{"compound": "zinc-blende GaAs", "space_group": "F-43m", "system": "interstitial W, net spin 1 μB at charge +1 and 0 μB at charge 0", "method": "HISS", "remark": "such barriers missed their lab check, and real ones can be far lower", "Marcus-theory energy barrier to hole capture, initial charge 0 [eV]": 1.29}
{"compound": "clean cubic TaN(100) in a distorted geometry", "system": "Mo atom (bonded to 5 Cl, and to N and 2 Ta of the surface) of intact adsorbed MoCl5, coverage = 0.65/nm2", "method": "RPBE ΔSCF on r²SCAN+rVV10 geometries", "remark": "its lab check passed, but had no case like this; the thin slab distorts; the surface is metastable, as it has a lower form; may be in another magnetic state; the slab is probably too thin, so it may be 0.4 eV off; its calibration, in a metal, may not carry over; less sure for a transition metal in a compound", "Mo 3d5/2 binding energy (referenced to the Fermi level, calibrated to one measured line) [eV]": 228.29}
{"compound": "amorphous SiO2 slab bearing 4.1 OH per square nanometer of surface", "system": "band of the bend of OH bonded to Si (the lower in wavenumber of 2 such; 4 modes per cell) at the reacting site before the step O-H* + SiMe3Cl → O-SiMe3* + HCl, 1.5 nm² surface cell", "method": "DFT-PBEsol", "remark": "not checked against measurements; one small patch, and a learned potential made the glass; rough, from few k-points", "IIR per cell (in-plane, x + y) [km/mol]": 1000}
{"compound": "h-BN", "system": "Be_{B}–C_{B} center, at the measured lattice, charge -1, spin 1/2, about Cs symmetry, nucleus: B with 3 N at 1.40 to 1.48 Å, 2.54 Å from the atom with the most spin", "method": "r²SCAN on HSE06 geometries", "remark": "in a test radical the isotropic part was over 25% off the all-electron value", "a_iso(¹¹B) [MHz]": 6.08, "axial part b of the boron-11 hyperfine tensor (where A∥ = a + 2b) [MHz]": 2.45}
{"compound": "hydroxylated α-Al2O3(0001) (15.3 bridging OH nm⁻²)", "system": "reaction O-H* + GeF4 → O-GeF3* + HF (first ligand exchange), cell area 1.37 nm²", "method": "r²SCAN+rVV10", "net change over the step in the simulation cell's out-of-plane dipole (positive outwards, initial surface to final surface, any gas-phase product removed) [e Å]": -0.65}
{"compound": "H-terminated Ge(111) (one H per surface Ge atom)", "system": "etch step (*Ge)3Ge• + BCl3(g) → (*Ge)3GeCl + BCl2(g) (the dangling bond taking Cl from BCl3), cell area 1.25 nm²", "method": "HSE06-D3(BJ)//r²SCAN+rVV10 with a ωB97M-V cluster correction", "remark": "not checked against measurements", "energy of the separated products relative to the separated reactants [eV]": 1.37, "reaction energy before product desorption (relative to isolated reactants) [eV]": 1.10, "E_des of the gaseous product [eV]": 0.27}
{"compound": "the reaction 1/2 Al(CH3CH(CH2)CH3)3(g) + IrCl(CO)3(g) → Ir(s) + 1/2 Al(CH3CH(CH2)CH3)Cl2(g) + CH3C(CH2)CH3(g) + 3 CO(g) + 1/2 H2(g)", "method": "ωB97M(2) with measured sublimation enthalpies", "remark": "the same calculation in ωB97M-V missed its lab check", "ΔHr at 298 K [eV]": 1.35}
{"compound": "(001)-oriented polar orthorhombic Hf0.5Zr0.5O2 (space group Pca2_1) between short-circuited titanium-terminated TiN(111) electrodes", "system": "8 cation planes thick, ordered alloy, rock-salt TiN strained to fit the film, abrupt single-domain model, polarization counted from cubic fluorite, with 1 O added for each outermost cation at its top interface, polarized toward the top interface", "method": "TASK on r²SCAN+rVV10 geometries", "remark": "not checked against measurements; a band edge is near the Fermi level in r2SCAN+rVV10, so carriers may spill into the film; electrons in the film probably pin an interface's barrier; the reference film became distorted at an interface", "electron barrier shift ΔΦe at the upper interface (nonstoichiometric minus stoichiometric) [eV]": -0.13}
{"compound": "the gas-phase dissociative ionization e⁻ + BMe2(NC4H8) → BMe2 + NC4H8⁺ (rearranged) + 2 e⁻", "system": "ligand: pyrrolidino", "method": "r²SCAN-D4//ωB97X-D3(BJ)", "remark": "not checked against measurements", "thermochemical threshold Eth(0 K) [eV]": 10.31}
{"compound": "isolated Cu adatom on Al(111) with 25% Ag in the top layer", "method": "transition-state theory on PBEsol with r²SCAN+rVV10's prefactor", "remark": "not checked against measurements; the added element's arrangement is assumed; the prefactor is assumed, and may be tenfold off", "kex per path, adatom ↔ surface atom (T = 25 °C) [s⁻¹]": 5700, "kex per path, adatom ↔ surface atom (T = 100 °C) [s⁻¹]": 310000, "kex per path, adatom ↔ surface atom (T = 250 °C) [s⁻¹]": 3.1e+07, "kex per path, adatom ↔ surface atom (T = 400 °C) [s⁻¹]": 3.9e+08}
{"compound": "ZrSiO4", "space_group": "I41/amd", "system": "La on Zr's site next to P on Si's site, charge -2, C1 symmetry, atom: the defect's P, with 3 O and 1 Si as neighbours", "method": "DFT-r2SCAN", "highest single-atom vibrational wavenumber with all other atoms frozen [cm⁻¹]": 743, "Einstein wavenumber along the intermediate principal axis (all other atoms fixed) [cm⁻¹]": 610, "ν̃_E (softest axis, all other atoms fixed) [cm⁻¹]": 579}
{"compound": "AlN(0001) with 0.75 F per top-layer Al atom", "system": "surface Al atom (bonded to 3 N, and to S of the adsorbate; 1.8 Å below the adsorbate-free surface's top heavy atom) beside intact adsorbed EtSH, coverage = 1.00/nm2", "method": "PBEsol ΔSCF on r²SCAN+rVV10 geometries", "remark": "its lab check passed, but had no case like this; the slab has an unscreened polarization field; the slab's own field lowers the top's lines by roughly 0.55 eV against the substrate's; its calibration, in a metal, may not carry over; a bond of the surface opens", "BE(Al 2p3/2) relative to E_vac of the surface prior to adsorption (single-line experimental calibration) [eV]": 79.91}